Calculated properties

r²SCAN+U+rVV10 gives cesium hexabromotungstate(V) (No. 15) an energy separation to the next valence band of the same spin of 0.25 eV.
r²SCAN+U predicts that CoIrF6 (R-3) has an energy separation to the next valence band of the same spin of 0.00 eV.
DFT (r2SCAN) predicts that NaLiReF$_6$ (No. 163) has an energy separation to the next valence band of the same spin of 0.00 eV.
r²SCAN+rVV10 predicts that TlCoZrSe$_3$ (No. 11) has an energy separation to the next valence band of the same spin of 0.00 eV.
r²SCAN+U gives CsMnO2 (C2/c) an energy separation to the next valence band of the same spin of 0.00 eV.
r²SCAN+U predicts that KMnMo$_2$O$_8$ (No. 2) has an energy separation to the next valence band of the same spin of 0.96 eV.
r²SCAN+U predicts that NiSbAsO$_6$ (No. 163) has an energy separation to the next valence band of the same spin of 0.12 eV.
r²SCAN+U predicts that TiTaO$_4$ (No. 14) has an energy separation to the next valence band of the same spin of 0.00 eV.
DFT (r2SCAN) predicts that Y$_2$Pa$_2$Se$_7$ (No. 44) has an energy separation to the next valence band of the same spin of 0.00 eV.
r²SCAN+U predicts that monoclinic NaCo(SO4)2 (C2/m, no. 12) has an energy separation to the next valence band of the same spin of 0.08 eV.
r²SCAN+U gives AgMo$_3$O$_4$(PO$_4$)$_3$ (No. 2) an energy separation to the next valence band of the same spin of 0.02 eV.
r²SCAN+U gives K$_3$Ni$_2$AsO$_6$ (No. 12) an energy separation to the next valence band of the same spin of 0.00 eV.